Calculations on SnSeO$_{5}$ (C2/c) (at 6 GPa) with LAK yield a mean electron mass of 0.42 electron masses. Calculations on Cd$_{3}$Y$_{4}$Fe$_{2}$ (P2/m) (spins alternating (010) planes) with r2SCAN yield a density of states within about 0.4 eV of the Fermi level of 0.768 states/eV per atom and a largest spin moment on one atom of 1.951 μB. Calculations on Ti$_{2}$V$_{2}$C$_{3}$ (R3m) (+1% biaxial strain in the (0001) plane) with PET-OMat-S (machine-learned potential) yield a volume of 10.8 Å³ per atom. Calculations on Rh$_{2}$Li$_{3}$ (R-3m) (at 4 GPa) with r2SCAN yield a volume of 14.1 Å³ per atom. Calculations on UCuAs$_{2}$ (P4/nmm) with PBEsol yield a lattice constant a of 3.905 Å, a lattice constant c of 9.324 Å, a density of 10.54 g/cm³, a mean distance to the nearest neighbour of 2.667 Å, a shortest distance from As to its first shell of neighbours of 2.501 Å and a longest distance from As to its first shell of neighbours of 2.941 Å. Measurements on it find a density of 10.04 g/cm³ (tetragonal). With LDA, we obtain for Ba$_{2}$CaRuO$_{6}$ (I4/m) (remark: not the ground state) a density of states within about 0.2 eV of the Fermi level of 0.602 states/eV per atom, a spin polarisation near the Fermi level of 55.82 % and a largest spin moment on one atom of 0.924 μB. With mBEEF, we obtain for hexagonal Ni2In (P63/mmc) a density of states within about 0.2 eV of the Fermi level of 0.666 states/eV per atom. Calculations on TiNbAs (P4/nmm) with HISS yield a density of states within about 0.2 eV of the Fermi level of 0.348 states/eV per atom. With LDA, we obtain for Zn$_{2}$Hg$_{2}$SSe$_{3}$ (P3m1) (+1.6% biaxial strain in the (0001) plane) (remark: doubtful: the gap is so narrow that the bands may be crossed or inverted) a theoretical band gap of 0.14 eV. Calculations on In$_{3}$Al$_{2}$N$_{2}$Sb$_{3}$ (R3m) with MACE-MPA-0 (machine-learned potential) yield a lowest optical phonon at the zone centre (negative if imaginary) of 26.27 cm⁻¹. With HSE06, we obtain for CuInSnTeSe$_{3}$ (P1) (-2.4% uniaxial strain along [010]) a theoretical smallest direct gap of 1.212 eV, an energy relative to the unstrained cell of 1.514 meV/atom and a uniaxial stress, positive in tension of -0.720 GPa. Calculations on ScLiAlSn (Pmmm) (on the lattice of ScAgAlSn) with r2SCAN yield a bulk modulus of 61 GPa.